Simulation summary

| Crystal | Space group | Case | Method | Remark | Result |
|---|---|---|---|---|---|
| HF2⁻-induced Ge–Ge cleavage of Ge(GeH3)(OH)2-GeH3 in water (cluster model for Ge) | - | without additional explicit water molecules, etchant 1 mol L⁻¹, associative route | r²SCAN-D4/SMD//B3LYP-D4 | this method missed its lab check; the vibrations don't confirm a saddle; with so few waters the separated reactants lie too high, so the etchant seems too reactive | Gibbs energy of the second transition state relative to the separated reactants (Ge-Ge breaks, 25 °C) 93.5 kJ/mol |
| a-SiO2 with 4.1 F/nm² | - | ligand transfer F* + SOCl2 → Cl* + SOFCl, which hands Cl to a top Si atom (originally bonded to 3 O and 1 F), 1.45 nm^2 surface supercell | r²SCAN+rVV10 | one patch of a glass that a learned potential made; the surface is metastable, as it has a lower form | Bader charge of the reacting Si atom at the transition state 3.30 e; Bader charge of the reacting F atom at the transition state -0.71 e; Bader charge of the reacting S atom at the transition state 1.95 e; Bader charge of the reacting Cl atom at the transition state -0.61 e |
| amorphous In2O3 | - | O atom (bonded to 4 In; 3.28 Å from the defect) at interstitial H (charge +1; as a hydroxyl; nearest metals In at 2.4 Å, In at 2.4 Å, In at 2.5 Å, In at 2.7 Å and In at 3.5 Å) | HSE06 on r²SCAN geometries | such values missed their lab check; a learned potential made the glass; the structure isn't a minimum in HSE06 | quadrupole coupling C_Q of ¹⁷O 2.12 MHz |
| clean Ir(111) | - | band of the in-plane vibration of H bonded to three Ir (the higher in wavenumber of 2 such; one mode per cell) at the reacting site after the step SiHMe3 → SiMe3* + H*, supercell cross-section 1.0 nm² | PBEsol | not checked against measurements; the product may have lower forms | infrared intensity (per cell, field normal to the surface) 0.0 km/mol |
| bare (110) face of In0.5Ga0.5As | - | surface In atom (bonded to 3 As, and to Br of the adsorbate; 0.3 Å below the adsorbate-free surface's top heavy atom) beside reacted HBr (split into Br (on In) and H (on As)), surface coverage 0.69 nm⁻² | HSE06 ΔSCF on r²SCAN+rVV10 geometries | its lab check passed, but had no case like this; the alloy is an ordered stand-in; other products may be lower | core-level In 3d5/2 binding-energy shift (relative to the substrate's own line) -0.17 eV |
| amorphous In-Ga-Zn oxide (In:Ga:Zn = 4:1:1) | - | O atom (neighbours Zn at 1.97 Å (which has 5 O), In at 2.05 Å (5 O), In at 2.13 Å (6 O)), defect-free, quenched sample 7, 1 eV broadening, energy scale calibrated to ZnO's measured peak | r²SCAN with a full core hole | not checked against measurements; a learned potential made the glass | peak cross-section of the O K-edge absorption (1st of 3 peaks) 0.95 Mb; peak cross-section of the O K-edge absorption (2nd of 3 peaks) 0.70 Mb; peak cross-section of the O K-edge absorption (3rd of 3 peaks) 0.39 Mb |
| otherwise clean Si(001)-2×1 | - | reaction CH3* + H* → CH4(g) (recombinative desorption) at facing atoms of two dimer rows (Ge-CH3 and Ge-H), 2.36 nm² cell | RPBE//r²SCAN+rVV10 | r2SCAN+rVV10 missed its lab check on barriers; a bare dimer is flat rather than buckled in some state; a state with two lone dangling bonds may have a lower, spin-polarized form; its electronic state is in doubt | reverse barrier (from the adsorbed products) 1.25 eV |
| reaction AlH3(N(CH3)3)* → AlH3* + N(CH3)3* on Al-terminated θ-CuAl2(001) precovered with 6.2 I per nm² | - | cell cross-section 1.46 nm^2 | harmonic transition-state theory on RPBE//rev-vdW-DF2 | the surface itself rearranges; any barrier to entering the layer is left out; no saddle, and the path may rise further; may be too fast, as any rise to the separated fragments isn't counted | log10 of the reaction probability per collision from the gas (300 °C, if the layer doesn't block it) -12.6 |
| monoclinic hafnium(IV) oxide | - | Sr_Hf–Li_i, net magnetization 0 μB (q = +1), 1 μB (q = 0) | r2SCAN | one charge is never the lowest (negative U); one vibration describes it poorly; such values missed their lab check | effective phonon energy (charge +1, along the +1/0 configuration coordinate) 54 meV; Huang Rhys factor (charge 0, from the geometry of charge +1) 100; effective phonon energy (charge 0, along the +1/0 configuration coordinate) 39 meV |
| germanium | No. 227 | ordered substitutional alloy with Se occupying 1/16 of the Ge sites, neutral Ge15Se supercell, space group F-43m, uniaxial tension along [111], all other stress components relaxed | RPBE | - | true tensile stress (at 15% tensile strain) 7.52 GPa; true tensile stress (at 17.5% tensile strain) 7.54 GPa; true tensile stress (at 18.2% tensile strain) 7.58 GPa; true tensile stress (at 18.8% tensile strain) 7.57 GPa; true tensile stress (at 19.4% tensile strain) 7.36 GPa; true tensile stress (at 20% tensile strain) 7.15 GPa |
| reactant adduct in the vapor-phase ligand-exchange step IrCl3 + AlH(CH3)2 → IrHCl2 + Al(CH3)2Cl | - | S = 1 | ωB97X-D3(BJ) | - | Al-Cl distance (bond that the reaction forms) 2.28 Å; Al-Cl Mayer bond order (bond that the reaction forms) 0.71 |
| one extra Sb atom in amorphous SiC:H containing 42% H | - | energetically preferred site of each cell, arithmetic mean over cells | r2SCAN | not checked against measurements; the glass is a bond-switching model | transition level above valence band (+1/0) 0.67 eV; transition level above valence band (0/-1) 1.92 eV |